Calculated properties

Within transition-state theory on optB88-vdW//r2SCAN+rVV10 (no better than guessing on published processes), the initial uptake of bis(ethylcyclopentadienyl)ruthenium after the inhibitor diethyl sulfide (100 Pa; a full layer wherever it stays) on bare Ru(0001) versus methylated amorphous SiO2 (a model of SiOCH), with 2.8 Si-CH3 and 1.4 OH per nm² (precursor at 10 Pa) (remark: r2SCAN+rVV10 missed its lab check on sticking probabilities; first steps on ideal surfaces, not a film's selectivity; one patch of a glass that a learned potential made; the slab may have a lower form; this approach missed its lab check on selectivity; uptake on Ru(0001) is rough; uptake on SiOCH may be too high) is found to have a log10 of the uptake rate ratio of Ru(0001) to SiOCH at 250 °C of 6.8 and a log10 of the uptake rate ratio of Ru(0001) to SiOCH at 350 °C of 4.9.